{"formula": "hydroxylated monoclinic HfO2(-111), with 2.3 terminal OH and 2.3 bridging OH per nm²", "case": "surface Hf atom (bonded to 6 O, and to O of the adsorbate; 1.8 Å below the adsorbate-free surface's top heavy atom; one of 3 alike) beside intact adsorbed Ti(OMe)4, coverage 0.76 per nm²", "xc": "r2SCAN ΔSCF on r2SCAN+rVV10 geometries", "remark": "its lab check passed, but had no case like this; its calibration, in a metal, may not carry over; a bond of the surface opens; less sure for a transition metal in a compound", "core-level Hf 4f7/2 binding energy (from the vacuum level of the adsorbate-free surface, calibrated to one measured line) [eV]": 21.51}